We ran scalar-relativistic r2SCAN on a neutral Ga atom interacting with a neutral Bi atom in vacuum (lowest state identified, spin-unrestricted SCF) and found that its number of unpaired electrons (nα − nβ) at r = 1.8 Å is 0.00, its number of unpaired electrons (nα − nβ) at r = 2 Å is 0.00, its number of unpaired electrons (nα − nβ) at r = 2.2 Å is 2 and its number of unpaired electrons (nα − nβ) at r = 2.4 Å is 2. When gaseous SiCpF3 (name: (cyclopentadienyl)trifluorosilane) is calculated with ωB97M-V//ωB97X-D3(BJ), the energy of the optimised cation relative to the vertically ionised molecule is -0.33 eV. When the reaction Ir(C2H4)2(g) → Ir(C2H4)(g) + C2H4(g) is calculated with ωB97M-V//ωB97X-D3(BJ) (remark: not checked against measurements), the bond dissociation energy at 0 K is 2.23 eV. We ran r²SCAN on Cu at the coincidence interface of Al(111) with Ti-terminated TiN(111) (one solute atom per 0.90 nm², matched at 13:12 surface cells, rotated by 16.1°, TiN strained by -1.7% and -1.7%) (remark: not checked against measurements; an idealized interface, with no sites tried inside the TiN; the fracture surfaces are metastable; a lower, rearranged form isn't counted; the conductor would break within itself first) and found that its free-surface segregation energy in aluminum, solute on the Al fracture surface, referenced to a bulk substitutional site (negative if bound) is -0.05 eV.